rev-vdW-DF2 predicts that the reaction Mo(N(CH3)2)2(NH)* + H* → Mo(N(CH3)2)(NH)* + HN(CH3)2* on Mo/N-terminated β-Mo2N(001) (remark: the saddle is only one stage's, and another may be higher; DFT didn't follow the whole path) has a Mo-N distance in the transition state (breaking bond) of 2.81 Å, a N-H distance in the transition state (forming bond) of 1.05 Å, a magnitude of the transition state's imaginary frequency (rigid slab) of 139 cm-1, a net Bader charge on the adsorbate in the transition state of -0.48 e and a zero-point correction to the forward barrier of 0.13 eV.